Calculated properties

Calculations on N on Al's site in wurtzite AlN in P63mc (charge -1, spin 1/2, about Cs symmetry) with PBEsol on HSE06 geometries yield a sum of Al atomic spin populations of 0.10 electrons and a sum of N atomic spin populations of 0.90 electrons.
Calculations on F on O's site next to a vacancy of Al in α-Al2O3 in R-3c (charge -1, spin 1/2, about C1 symmetry) with r2SCAN on HSE06 geometries yield a sum of Al atomic spin populations of -0.01 electrons, a sum of F atomic spin populations of 0.00 electrons and a sum of O atomic spin populations of 1.01 electrons.